First-principles data

| Crystal | Symmetry | Case | Theory | Remark | Result |
|---|---|---|---|---|---|
| monoclinic hafnia | - | substitutional aluminum impurity at the hafnium site, spin magnetic moments of 1 and 0 μB in charge states 0 and -1, respectively | DFT-r2SCAN | the same atoms are lower as another defect; such barriers missed their lab check, and real ones can be far lower | classical capture barrier from the configuration-coordinate curves (electron capture at charge 0) 2.44 eV |
| beta-Si3N4 | P63/m | C on Si's site next to interstitial H, net spin 1 μB at charge -2 and 0 μB at charge -3, in a metastable form at charge -3 | DFT-r2SCAN | it has rearranged away from the named sites; one charge is never the lowest (negative U); the carrier changes its orbital on the way; such barriers missed their lab check, and real ones can be far lower | classical capture barrier from the configuration-coordinate curves (electron capture at charge -2) 0.07 eV; Marcus capture barrier (electron capture at charge -2) 0.04 eV; Marcus capture barrier (hole capture at charge -3) 0.55 eV |